Calculated properties

| formula | symmetry | case | theory | work function Φ [eV] |
|---|---|---|---|---|
| Fe3Ni4 | Immm, orthorhombic | (110) slab, thickness t = 10.1 Å | r2SCAN meta-GGA | 4.90 |